Computed values

crystal  symmetry  system  method  remark  result
fluorinated (-111) facet of m-HfO2 (θ_F = 18.3 nm⁻²)  -  O atom (bonded to O) of intact adsorbed O3, at a coverage of 0.76/nm²  r2SCAN on r2SCAN+rVV10 geometries  the surface is metastable, as it has a lower form; less sure, as electrons probably drifted into a level that the hole pulls down  Bader charge of O (with the core hole, counting its charge) -0.03 e; adsorbate's gain of Bader electrons with the core hole (which overstates the charge transfer) 0.61
monoclinic HfO2(010) between W(110) electrodes with 5.6 more O per nm²  -  O atom (bonded to 2 Hf at 2.05 to 2.17 Å and 2 W at 2.08 to 2.34 Å; 2.4 Å from the defect's centre; 1.8 Å into the monoclinic HfO2(010) from the electrode's outer plane) at interstitial H (1.3 Å outside the electrode's outer plane) in a stack  r²SCAN  one small model of the interface  Bader charge of O (ground state) -1.30 e; gain of electrons on the atom with a core hole (in the bands within about 1 eV of the Fermi level) -0.01
alpha-Al2O3  R-3c, rhombohedral  La–Ge complex (La_Al–Ge_Al), charge state -1  r²SCAN  -  Bader charge of O (one atom 1.4 Å from the defect's centre) -1.51 e; Bader charge of O (one atom 1.9 Å from the defect's centre) -1.62 e; Bader charge of O (one atom 2.1 Å from the defect's centre) -1.63 e; Bader charge of Al (one atom 2.4 Å from the defect's centre) 2.52 e; Bader charge of O (one atom 2.5 Å from the defect's centre) -1.67 e; Bader charge of O (mean over 2 atoms 2.8 Å from the defect's centre) -1.60 e
O2 Zr1  P42/nmc, tetragonal  tetragonal phase  r²SCAN  -  Bader charge of O (on the site beside 4 Zr) -1.35 e; Bader charge of Zr (on the site beside 8 O) 2.69 e
hexagonal La2O3  -  Zr–N complex (Zr_La–N_O), charge -2, on the O site with 6 La at 2.73 Å, atom: O with 3 La at 2.40 to 2.56 Å and 1 Zr at 2.41 Å, 2.4 Å from the defect  r²SCAN  -  Bader charge of O (ground state) -1.40 e; change in the Bader charge of O (from the perfect crystal) -0.04 e
dried amorphous SiO2 substrate with exposed, strained silicon sites and 1.4 × 10¹⁴ free OH groups per cm²  -  O atom (bonded to O, and to Si of the surface) of intact adsorbed O3, at a coverage of 0.69/nm²  r2SCAN on r2SCAN+rVV10 geometries  one small patch, and a learned potential made the glass; the surface is metastable, as it has a lower form; less sure, as electrons probably drifted into a level that the hole pulls down  Bader charge of O (with the core hole, counting its charge) -0.46 e; adsorbate's gain of Bader electrons with the core hole (which overstates the charge transfer) 0.57
HfZrO4  Pc  Al on Hf's site next to La on Hf's site, polar orthorhombic phase, Hf and Zr in alternate (001) planes, charge -2, atom: O with 2 Zr at 2.02 to 2.19 Å and 1 Hf at 2.05 Å, 2.9 Å from the defect  r²SCAN  -  Bader charge of O (ground state) -1.30 e; change in the Bader charge of O (from the perfect crystal) 0.04 e
hydroxylated wurtzite ZnO(0001), with 5.6 bridging OH per nm²  -  surface O atom (bonded to H and Zn, and to B of the adsorbate; donating an H bond to O; 0.6 Å above the adsorbate-free surface's top heavy atom) beside intact adsorbed BF3, coverage 0.92 per nm²  r2SCAN on r2SCAN+rVV10 geometries  the slab has an unscreened polarization field; a bond of the surface opens  Bader charge of O (ground state) -1.46 e; Bader charge of O (with the core hole, counting its charge) -0.85 e
clean anatase TiO2(101) surface  -  O atom (bonded to C and Si, and to Ti of the surface) of intact adsorbed SiMe3(OMe), at a coverage of 0.86/nm²  r2SCAN on r2SCAN+rVV10 geometries  -  Bader charge of O (ground state) -1.36 e; Bader charge of O (with the core hole, counting its charge) -0.80 e; adsorbate's gain of Bader electrons with the core hole (which overstates the charge transfer) 0.12
hydroxylated bixbyite Y2O3(111), with 3.1 bridging OH per nm²  -  O atom (in CHO2; bonded to C, and to Y of the surface) of reacted HCOOH (split into CHO2 (on Y) and H (on O)), coverage 0.52 per nm²  r2SCAN on r2SCAN+rVV10 geometries  other products may be lower  Bader charge of O (ground state) -1.27 e; Bader charge of O (with the core hole, counting its charge) -0.72 e; adsorbate's gain of Bader electrons with the core hole (which overstates the charge transfer) 0.15
non-crystalline InGaZnO4 carrying 6.9 OH per nm² of surface  -  surface O atom (bonded to H and In, and to Al of the adsorbate; level with the adsorbate-free surface's top heavy atom) beside the adsorbed product of the step O-H* + O-AlEt2* → (O)2AlEt* + C2H6 (earlier: AlEt3 monomer binds at O-H and loses Et as C2H6), at a coverage of 0.86/nm²  r2SCAN on r2SCAN+rVV10 geometries  one small patch, and a learned potential made the glass; the surface is metastable, as it has a lower form; the product may have lower forms  Bader charge of O (ground state) -1.38 e; Bader charge of O (with the core hole, counting its charge) -0.87 e
beta-Ga2O3  C2/m, monoclinic  Sn–Li complex (Sn_Ga–Li_Ga), -1 charge state, on the gallium site with 6 oxygen neighbors between 1.94 and 2.07 Å  r²SCAN  -  Bader charge of O (one atom 3.3 Å from the defect's centre) -1.31 e; Bader charge of O (mean over 2 atoms 3.4 Å from the defect's centre) -1.31 e; Bader charge of O (one atom 3.5 Å from the defect's centre) -1.31 e; Bader charge of Ga (one atom 4.0 Å from the defect's centre) 2.00 e; Bader charge of Ga (one atom 4.4 Å from the defect's centre) 1.99 e; Bader charge of Ga (one atom 4.7 Å from the defect's centre) 2.00 e